DFT results

r2SCAN+rVV10 on rescaled PBEsol geometries run on Cu [Fm3̄m], Ge impurity on the (100) surface, unreconstructed vicinal (9 1̄ 1) surface, steps along [011], terrace width 11.4 Å, one Ge per 7.6 Å of step length, relative to Ge substituting for a surface-layer Cu atom at the terrace center (remark: not checked against measurements) finished: site energy of the solute embedded in the step edge in place of one copper atom = -0.19 eV, site energy for substitution of a top-layer Cu atom at the foot of the step = 0.21 eV, site energy as a step-attached adatom (extra Cu atom referenced to the bulk) = 0.08 eV, site energy as a terrace adatom (extra Cu atom referenced to the bulk) = 0.39 eV
RPBE on rescaled PBEsol geometries run on W [Im3̄m], Si impurity on the (110) surface, unreconstructed vicinal (5 4 1̄) surface, steps along [11̄1], terrace width 11.6 Å, one Si per 8.2 Å of step length, relative to Si substituting for a surface-layer W atom at the terrace center (remark: not checked against measurements) finished: site energy of the solute embedded in the step edge in place of one tungsten atom = -0.39 eV, site energy for substitution of a top-layer W atom at the foot of the step = 1.04 eV, site energy as a step-attached adatom (extra W atom referenced to the bulk) = -0.32 eV, site energy as a terrace adatom (extra W atom referenced to the bulk) = 0.22 eV
r2SCAN (VASP) run on In1 P1 [F4̄3m], Mn substituting for In at the (111) coherent twin boundary, rotational twin, -1 charge state, energy zero at its bulk site on the lower-energy side of the polar interface (remark: not checked against measurements; a relaxation didn't converge; uncertain by about 0.005 eV from the potential step across the fault) finished: relative energy of the site in a hexagonally stacked layer 1.3 Å from the fault centre towards the anion-terminated face = 0.005 eV, site energy at 2.1 Å from the fault center toward the cation face (cubic stacking) = 0.022 eV, relative energy of the site in a cubic-stacked layer 4.7 Å from the fault centre towards the anion-terminated face = -0.001 eV, site energy at 5.6 Å from the fault center toward the cation face (cubic stacking) = 0.016 eV
HSE06 on r2SCAN geometries (VASP) run on As1 B1 [F4̄3m], C substituting for As at the (111) coherent twin boundary, rotational twin, -1 charge state, energy zero at its bulk site on the lower-energy side of the polar interface (remark: not checked against measurements; uncertain by about 0.005 eV from the potential step across the fault) finished: site energy ΔE in a hexagonal (h) stacking environment, 1.1 Å from the centre of the planar defect towards the cation-terminated face = 0.098 eV, relative energy of the site in a cubic-stacked layer 1.7 Å from the fault centre towards the anion-terminated face = 0.030 eV, site energy at 3.8 Å from the fault center toward the cation face (cubic stacking) = 0.013 eV
RPBE on rescaled r2SCAN geometries (VASP) run on Ag [Fm3̄m], interstitial boron at a coherent (111) twin boundary, relative to the most stable bulk site (remark: not checked against measurements) finished: segregation energy at a site with 6 silver neighbours, 1.2 Å from the fault centre = -0.043 eV